DFT results

Compound	Functional	min. optical phonon freq. (Γ point) [1/cm]	Highest optical phonon frequency for q → 0 including the nonanalytic term [1/cm]
aluminium orthophosphate-20	r2SCAN+rVV10	66	1241